First-principles data

crystal, symmetry, case, functional, computed smallest direct gap [eV], observed
LiOH, No. 129, -, HSE06@PBE, 5.964, -
zincite (ZnO), -, "(10-10) facet, 5.7 Å thin film", DFT (PBE), 1.303, bulk ZnO (P63mc): band gap = 3.2 eV (300 K)